Nb2WMoSe8 (Imm2, orthorhombic) was studied in PBE+D3(BJ), where its DOS near E_F (about ±0.4 eV) equals 0.399 states/eV per atom.
Within GGA-PBEsol, Mn3NiN (P-4m2, tetragonal) (+2.4% equibiaxial strain in (001)) is found to have a DOS near E_F (about ±0.4 eV) of 0.865 states/eV per atom, a highest spin magnetic moment among all atomic sites of 2.718 μB, an E_strain of 12.74 meV atom⁻¹ and a mean in-plane stress (negative in compression) of 8.001 GPa.
Within GGA-PBE, Nb2MoN3 (P-6m2, hexagonal) (+3% uniaxial strain parallel to [1-100]) is found to have a DOS near E_F (about ±0.4 eV) of 0.387 states/eV per atom.
ZrTi7N4 (Cm, monoclinic) was studied in GGA-PBEsol, where its DOS near E_F (about ±0.4 eV) equals 0.517 states/eV per atom.
Within WC, Hf5ZrN6 (P-62m) (+2.25% uniaxial strain along [0001]) is found to have a DOS near E_F (about ±0.4 eV) of 0.293 states/eV per atom.
Within DFT-LDA, Si4GeC2Sn (Cm, monoclinic) is found to have a DOS near E_F (about ±0.4 eV) of 0.233 states/eV per atom.
HfTi2C3 (C2/m) (+2% uniaxial strain along [100]) was studied in GGA-PBEsol, where its DOS near E_F (about ±0.4 eV) equals 0.164 states/eV per atom.
ZrTi3Nb2N6 (P4/mmm) was studied in rev-vdW-DF2, where its DOS near E_F (about ±0.4 eV) equals 0.451 states/eV per atom.
Ru8CuAl7 (I4/mmm, tetragonal) was studied in r2SCAN meta-GGA, where its DOS near E_F (about ±0.4 eV) equals 0.793 states/eV per atom.
Within vdW-DF-C09, ScBN2 (Amm2) is found to have a DOS near E_F (about ±0.4 eV) of 0.043 states/eV per atom.
Si6C5Ge (Cm) (+1.6% uniaxial strain along [001]) was studied in DFT-LDA, where its DOS near E_F (about ±0.4 eV) equals 0.086 states/eV per atom.
Pt2Ge3 (Pnma, orthorhombic) (+2.4% uniaxial strain parallel to [001]) was studied in WC, where its DOS near E_F (about ±0.4 eV) equals 0.272 states/eV per atom.
Within GGA-PBEsol, IrGa3 (P42/mnm, tetragonal) is found to have a DOS near E_F (about ±0.4 eV) of 0.204 states/eV per atom.
Ti2GeSi3 (C222, orthorhombic) (+3.6% shear deformation between [010] and [001]) was studied in r2SCAN meta-GGA, where its DOS near E_F (about ±0.4 eV) equals 0.340 states/eV per atom, its E_strain equals 4.964 meV atom⁻¹ and its shear component of the stress tensor equals 3.010 GPa.
CoCuTe4 (P21/c, monoclinic) (+3% equibiaxial strain in (001), other strain components zero) was studied in GGA-PBEsol, where its DOS near E_F (about ±0.4 eV) equals 0.451 states/eV per atom, its E_strain equals 21.07 meV atom⁻¹ and its mean in-plane stress (negative in compression) equals 4.992 GPa.
HfTi6N7 (C2/m, monoclinic) was studied in revPBE, where its DOS near E_F (about ±0.4 eV) equals 0.404 states/eV per atom.
Pt2GeSi (Pmc21, orthorhombic) (+1.5% uniaxial strain parallel to [010]) was studied in LAK, where its DOS near E_F (about ±0.4 eV) equals 0.229 states/eV per atom.
MnFePtNi9 (P4mm) (-0.8% biaxial strain in the (110) plane) was studied in GGA-PBEsol, where its DOS near E_F (about ±0.4 eV) equals 1.102 states/eV per atom, its spin polarization near E_F equals -36.93 %, its highest spin magnetic moment among all atomic sites equals 3.100 μB, its E_strain equals 2.239 meV atom⁻¹ and its mean in-plane stress (negative in compression) equals -3.595 GPa.
Ta4BC (I422, tetragonal) was studied in r2SCAN meta-GGA, where its DOS near E_F (about ±0.4 eV) equals 0.408 states/eV per atom.
V3S4 (C2/m, monoclinic) (spin polarisation off) was studied in GGA-PBE, where its DOS near E_F (about ±0.4 eV) equals 0.847 states/eV per atom and its energy difference E − E_FM (reference initialized as FM) equals 79.77 meV per V atom.
Ta3AlC2 (P63/mmc, hexagonal) (-3% uniaxial strain parallel to [0001]) was studied in GGA-PBE, where its DOS near E_F (about ±0.4 eV) equals 0.228 states/eV per atom.
Within r2SCAN meta-GGA, L10 PdAu (P4/mmm, tetragonal) is found to have a DOS near E_F (about ±0.4 eV) of 0.621 states/eV per atom and a configurational energy (R-3m ordering taken as zero) of -22.07 meV atom⁻¹.
TaSi5Ge6 (P-4m2) was studied in GFN1-xTB (tight binding), where its DOS near E_F (about ±0.4 eV) equals 0.599 states/eV per atom.
Within GGA-PBEsol, AuCu5Sn6 (P-3m1, trigonal) (+0.75% uniaxial strain parallel to [0001]) is found to have a DOS near E_F (about ±0.4 eV) of 0.322 states/eV per atom, an E_strain of 0.363 meV atom⁻¹ and an axial stress under uniaxial loading (tensile positive) of 1.009 GPa.
TlIn (R-3m, rhombohedral) was studied in r2SCAN+rVV10, where its DOS near E_F (about ±0.4 eV) equals 0.509 states/eV per atom.
Within MS2, Hf3As4 (I-43d, cubic) is found to have a DOS near E_F (about ±0.4 eV) of 0.188 states/eV per atom.
Within DFT-LDA, Pt2V2S7Te (P3m1, trigonal) is found to have a DOS near E_F (about ±0.4 eV) of 0.653 states/eV per atom, a spin polarization near E_F of -5.38 % and a highest spin magnetic moment among all atomic sites of 0.337 μB.
Within GGA-PBE, Pd5Ga3 (Pbam, orthorhombic) is found to have a DOS near E_F (about ±0.4 eV) of 0.322 states/eV per atom.
Within rSCAN, TiHf2NbS8 (Cmm2, orthorhombic) is found to have a DOS near E_F (about ±0.4 eV) of 0.432 states/eV per atom.
CsCl-type MnPd (+1% equibiaxial strain in (001)) was studied in SCAN, where its DOS near E_F (about ±0.4 eV) equals 0.442 states/eV per atom.
Within PBE+D3(BJ), NbWSn2Se8 (P3m1) (at 6 GPa) is found to have a DOS near E_F (about ±0.4 eV) of 0.408 states/eV per atom.
Within r2SCAN meta-GGA, Au5AgSn6 (P-3m1, trigonal) is found to have a DOS near E_F (about ±0.4 eV) of 0.328 states/eV per atom.